We ran r²SCAN+rVV10 on an MFM capacitor at V = 0 (film: Pca21 ZrO2 (001), both electrodes: HfN (111) with N termination) (8 cation planes thick, rock-salt HfN strained to fit the film, abrupt single-domain model, polarization counted from cubic fluorite, at the interface that the polarization points toward) (remark: not checked against measurements; an electrode reconstructed; the film reconstructed here) and found that its areal density of contacts from the film's O to the electrode's Hf is 7.5 per nm², its shortest length of contacts from the film's O to the electrode's Hf is 2.08 Å, its mean length of contacts from the film's O to the electrode's Hf is 2.28 Å, its areal density of contacts from the film's Zr to the electrode's N is 7.5 per nm², its shortest length of contacts from the film's Zr to the electrode's N is 2.13 Å and its mean length of contacts from the film's Zr to the electrode's N is 2.18 Å.
We ran r²SCAN+rVV10 on a shorted capacitor of wurtzite ZnO (0001) between Hf-ended HfN(111) electrodes (8 cation planes thick, rock-salt HfN strained to fit the film, single domain, at the interface that the polarization points away from) (remark: not checked against measurements; an interface reacted) and found that its areal density of contacts from the film's O to the electrode's Hf is 33.3 per nm², its shortest length of contacts from the film's O to the electrode's Hf is 2.08 Å and its mean length of contacts from the film's O to the electrode's Hf is 2.09 Å.